## CuV in P4/mmm, #123, at the lattice parameters of VRh
PET-OMat-S (machine-learned potential) results
incompressibility: 114 GPa

## GaSc<sub>4</sub>YN<sub>6</sub> in P3m1, #156, at the lattice parameters of YSc<sub>4</sub>InN<sub>6</sub>
PBEsol results
incompressibility: 167 GPa